Simulation summary

We ran DFT-r2SCAN on an In atom (bonded to 5 O; 2.89 Å from the defect) at interstitial H (charge +1; as a hydroxyl; nearest metals Zn at 2.3 Å, Zn at 2.4 Å, Ga at 2.5 Å, In at 2.9 Å and In at 2.9 Å) in amorphous In-Ga-Zn-O (In:Ga:Zn = 2:1:3) (remark: such values missed their lab check, which had only other elements; a learned potential made the glass) and found that its ¹¹⁵In nuclear quadrupole coupling constant (C_Q) is 174 MHz and its EFG asymmetry parameter η is 0.84.